When Ga2Ta3HfN2 (P3m1, no. 156) is calculated with PBEsol (remark: without LO-TO splitting), the highest Γ-point phonon frequency is 569 cm-1. We ran BEEF-vdW on Co2NiAl (P4/mmm) (at 3 GPa) (remark: without LO-TO splitting) and found that its highest Γ-point phonon frequency is 350 cm-1. We ran Stillinger-Weber (force field) on ordered Cd0.2Zn0.8S0.6Te0.4 (R3m, no. 160) (biaxially strained by +0.75% in the (11-20) plane) (remark: without LO-TO splitting) and found that its highest Γ-point phonon frequency is 433 cm-1. We ran HSE06 on MnAl (Pm-3m) (-1% biaxial strain in the (111) plane) (remark: without LO-TO splitting) and found that its highest Γ-point phonon frequency is 294 cm-1. When Ag2CaSe2 (P-3m1, no. 164) is calculated with r2SCAN (remark: without LO-TO splitting), the highest Γ-point phonon frequency is 190 cm-1. We ran PBEsol on FrFeF6 (R-3m) (remark: without LO-TO splitting) and found that its highest Γ-point phonon frequency is 666 cm-1. When Pd5Ru (P-62m, no. 189) (+3% uniaxial strain parallel to [11-20]) is calculated with r2SCAN (remark: without LO-TO splitting), the highest Γ-point phonon frequency is 219 cm-1. We ran PET-OMat-S (machine-learned potential) on PtNiMoTa (Pmmm, no. 47) (remark: without LO-TO splitting) and found that its highest Γ-point phonon frequency is 213 cm-1. When ordered ZnS0.8Se0.2 (R3m, no. 160) is calculated with HSE03 (remark: without LO-TO splitting), the highest Γ-point phonon frequency is 336 cm-1. When In2Zn3O6 (R3m, no. 160) (biaxially strained by -1.5% in the (0001) plane) is calculated with HSE06 (remark: without LO-TO splitting), the highest Γ-point phonon frequency is 762 cm-1. When infinite-layer NiLaO2 (under biaxial strain of -3% in the (100) plane, other dimensions fixed) is calculated with SevenNet-0 (machine-learned potential) (remark: without LO-TO splitting), the highest Γ-point phonon frequency is 507 cm-1. When Tl2AsBi (I-42d, no. 122) is calculated with PBEsol (remark: without LO-TO splitting), the highest Γ-point phonon frequency is 176 cm-1.